First-principles data

(111)-oriented L12 InAg₃ surface, 9.6 Å film / sX-LDA / calculated band-gap energy 0.0 eV
orthorhombic Cs₄TeSeO₈ in Cmmm / PBEsol (remark: doubtful: the cell and its end members may not have kept one structure) / mixing enthalpy with respect to I4/mmm Cs₂TeO₄ and I4/mmm Cs₂SeO₄ 3.384 meV/atom
B2 PdAl in Pm-3m / PET-OMAD-S (machine-learned potential) / longitudinal wave velocity of the polycrystalline aggregate 5.344 km s⁻¹ / polycrystalline transverse sound velocity 2.605 km s⁻¹ / elastic-constant Debye temperature TD 360.8 K
monoclinic V₂Ti₃C₅ in C2/m / GFN1-xTB (tight binding) / isotropic shear modulus μ (Hill approximation) 126.2 GPa / E_VRH 324.7 GPa / Poisson's ratio (Hill) 0.287 / longitudinal wave velocity of the polycrystalline aggregate 8.713 km s⁻¹ / polycrystalline transverse sound velocity 4.763 km s⁻¹ / elastic-constant Debye temperature TD 756.8 K
monoclinic Zn₂Au₂Sr₃As₄ in C2/m / PET-MAD-S 1.6+D3(BJ) (machine-learned potential) / volume 23 Å³ per atom
molybdenum hemicarbide (Mo₂C), slab cut parallel to the (112̄0) plane, about 10 Å thick, with Ti for the outermost Mo / PBEsol / net spin moment 0.0 μB per atom
(100)-oriented tetragonal PbTe₃ surface in P4/nmm, 11.2 Å film / r²SCAN+rVV10 / work function Φ 4.4 eV
(101̄0)-oriented trigonal BiLa₃Se₂ surface in P3̄m1, 7.6 Å film / PBEsol / work function Φ 3.0 eV
tetragonal PdCeSb₂ in P4/nmm / r²SCAN+SOC (remark: doubtful: the average over energy may be far from the value at the Fermi level itself, and can even change the other way) / electronic density of states near the Fermi level (within about 0.4 eV) 1.616 states/eV per atom
Ga₃Co₄V, slab cut parallel to the (100) plane, about 8 Å thick ({110} on the underlying cubic axes) / MVS (remark: doubtful) / work function Φ 4.8 eV
(110)-oriented cubic NiFr₂Cl₆ surface in Fm3̄m, 7.3 Å film / PBEsol / electron affinity 5.7 eV
cubic Ru₂Pu in Fd3̄m, neutral ruthenium monovacancy, 24-atom cell / LDA / electronic density of states near the Fermi level (within about 0.4 eV) 2.304 states/eV per atom / spin polarization around the Fermi energy 60.56 % / net spin magnetisation per cell 32.77 Bohr magnetons / largest local spin magnetic moment μ_spin 4.467 Bohr magnetons
tetragonal Ni₁₄FeSi in P4/mmm, neutral silicon antisite on the nickel site (site 3 of 5), 32-atom cell / r2SCAN / mean radial displacement of the defect's first coordination shell (positive outward) -0.001 angstrom / largest displacement of a host atom 0.009 angstrom
NiAs-type CoSb in P63/mmc / r²SCAN+rVV10 / electronic density of states near the Fermi level (within about 0.4 eV) 0.657 states/eV per atom
triclinic MoNa₄N₂O₂ in P1̄, fluorine substitutional on oxygen (4-fold site), 1 in 8 / HSE06 / calculated largest eigenvalue gap in the neighborhood of the Fermi level 1.616 eV / calculated E_gap (HOMO-LUMO) 1.616 eV / net spin magnetisation per cell 1 Bohr magnetons
tetragonal AgPdZr₄ in P4/mmm, neutral palladium antisite on the zirconium site (13-fold site), 24-atom cell / optB88-vdW / electronic density of states near the Fermi level (within about 0.4 eV) 0.812 states/eV per atom
Zr2S in P-3m1, (11-20) surface, 10.6 Å film / HISS / work function Φ 3.2 eV
monoclinic Sr₂GeF₈ in C2/m / PBEsol / volume 15 Å³ per atom
(0001)-oriented rhombohedral Cu₂Pt₃ surface in R3̄m, 10.8 Å film / r2SCAN (remark: doubtful) / work function Φ 5.7 eV
hexagonal Sc₈Te in P6̄2m / EV93 / electronic density of states near the Fermi level (within about 0.4 eV) 1.113 states/eV per atom
L12 Ru₃Nb in Pm3̄m, lutetium substitutional on niobium, 1 in 8 / HSE06 (remark: doubtful) / energy of substitution 1.3 eV
tetragonal In₃PdZr₁₂ in P4/mmm, titanium substitutional on zirconium (site 3 of 5), 8.33% Ti / BLYP / electronic density of states near the Fermi level (within about 0.4 eV) 1.117 states/eV per atom
tetragonal SnHgAg₂Te₄ in I4̄2m, indium substitutional on mercury, 1 in 4 / r²SCAN+D3(BJ)-ATM (remark: doubtful) / energy of substitution -0.6 eV
rhombohedral iridium(VI) oxide (IrO₃) in R3̄c, (112̄0) slab, 4.8 Å film / PBEsol / surface energy γ 1.1 J m⁻²